First-principles data

## zinc-blende carborundum, As_i defect, +1 charge state with 2 unpaired e⁻
r²SCAN results
on-site force constant of As (softest direction): 20.8 eV/Å²
on-site force constant of As (intermediate direction): 26.3 eV/Å²
on-site force constant of As (stiffest direction): 28.0 eV/Å²